Computed values

When triclinic NiBiO3 is calculated with r²SCAN+U (remark: without scattering by spins), the lattice thermal conductivity along a at 300 K by the Boltzmann equation in r2SCAN+U is 3.51 W/(m K), the lattice thermal conductivity along b at 300 K by the Boltzmann equation in r2SCAN+U is 2.98 W/(m K), the lattice thermal conductivity along c at 300 K by the Boltzmann equation in r2SCAN+U is 3.04 W/(m K), the lattice thermal conductivity in its best direction at 300 K by the Boltzmann equation in r2SCAN+U is 3.86 W/(m K) and the mean lattice thermal conductivity with one isotope of each element at 300 K by the Boltzmann equation in r2SCAN+U is 3.19 W/(m K).

We ran r²SCAN+rVV10 on ZnCd2LaP3 (Cmcm) and found that its net magnetic moment is 0.00 μB/atom.